Simulation summary

| formula | system | theory | remark | result |
|---|---|---|---|---|
| C/CoSi$_{2}$(111) adlayer system with atomic C on the Si termination | 1.12 nm² cell | RPBE//rev-vdW-DF2 | not checked against measurements; the surface itself rearranges | average formation energy per adsorbate at a coverage of 0.9 nm⁻², relative to gas-phase CH$_{4}$ and H$_{2}$ 3.20 eV; average formation energy per adsorbate at a coverage of 9.9 nm⁻², relative to gas-phase CH$_{4}$ and H$_{2}$ 2.79 eV; average formation energy per adsorbate at a coverage of 13.5 nm⁻², relative to gas-phase CH$_{4}$ and H$_{2}$ 2.90 eV |
| adlayer of ScCp on Al/Sc-terminated Al3Sc(111) | 1.16 nm² cell | r²SCAN+rVV10//rev-vdW-DF2 | not checked against measurements | average formation energy per adsorbate at a coverage of 0.9 nm⁻², relative to bulk Sc and gas-phase CH$_{4}$ and H$_{2}$ 4.06 eV; average formation energy per adsorbate at a coverage of 1.7 nm⁻², relative to bulk Sc and gas-phase CH$_{4}$ and H$_{2}$ 4.05 eV; average formation energy per adsorbate at a coverage of 2.6 nm⁻², relative to bulk Sc and gas-phase CH$_{4}$ and H$_{2}$ 4.07 eV; average formation energy per adsorbate at a coverage of 3.4 nm⁻², relative to bulk Sc and gas-phase CH$_{4}$ and H$_{2}$ 4.09 eV; average formation energy per adsorbate at a coverage of 4.3 nm⁻², relative to bulk Sc and gas-phase CH$_{4}$ and H$_{2}$ 4.41 eV; average formation energy per adsorbate at a coverage of 5.2 nm⁻², relative to bulk Sc and gas-phase CH$_{4}$ and H$_{2}$ 4.62 eV |
| (111) facet of NiSi, Ni/Si-terminated, with adsorbed Ni atoms | 1.16 nm² cell | rev-vdW-DF2 | not checked against measurements; the surface itself rearranges; at best metastable in rev-vdW-DF2; lies above a mixture of thinner and denser layers in rev-vdW-DF2; may be far too high, as forms that rebuild the surface were set aside | mean formation energy per adsorbate at 15.5 per nm², against Ni(s) -0.02 eV |
| SiCl adsorbed on Ru/Si-terminated CsCl-type RuSi(110) | 0.97 nm² cell | rev-vdW-DF2 | not checked against measurements; the surface itself rearranges | average formation energy ΔE$_{form}$ per adsorbed species at 12.3 adsorbates/nm², with gaseous SiH$_{4}$, HCl and H$_{2}$ as references -0.58 eV |